Crystal & Symmetry & Method & Debye temperature from elastic constants [K] \\
\hline
tetragonal Sn$_4$CdTe$_5$ & I4/m, tetragonal & GGA-PBEsol & 202.8 \\